Simulation summary

compound  symmetry  functional  result
As4 Ca1  P41212, tetragonal  r2SCAN + SOC  valence spin splitting 12 meV; valence spin splitting coefficient α 0.10 eV Å; conduction spin splitting 7 meV
Au1 Cu1 I2  Pm, monoclinic  r2SCAN + SOC  valence spin splitting 11 meV; valence spin splitting coefficient α 0.24 eV Å; conduction spin splitting 16 meV; conduction spin splitting coefficient α 0.53 eV Å
B36 C1 Sc2 Si9  Cm, monoclinic  r2SCAN + SOC  valence spin splitting 0.00 meV; conduction spin splitting 0.00 meV
Br3 Cs1 Tl1  R-3, rhombohedral  r2SCAN + SOC  valence spin splitting 0.00 meV; valence spin splitting coefficient α 0.00 eV Å; conduction spin splitting 0.00 meV; conduction spin splitting coefficient α 0.00 eV Å
Li1 O1 Sc1 Se1  I-4m2, tetragonal  r2SCAN + SOC  valence spin splitting 0.00 meV; conduction spin splitting 0.00 meV
C8H12IN3  P-1  r2SCAN + SOC  valence spin splitting 0.00 meV; valence spin splitting coefficient α 0.00 eV Å; conduction spin splitting 0.00 meV; conduction spin splitting coefficient α 0.00 eV Å
rubidium hexatitanate  C2/m, monoclinic  r2SCAN + SOC  valence spin splitting 0.00 meV; valence spin splitting coefficient α 0.00 eV Å; conduction spin splitting 0.00 meV; conduction spin splitting coefficient α 0.00 eV Å
cesium bismuth molybdate  P-3, trigonal  r2SCAN + SOC  valence spin splitting 0.00 meV; valence spin splitting coefficient α 0.00 eV Å; conduction spin splitting 0.00 meV; conduction spin splitting coefficient α 0.00 eV Å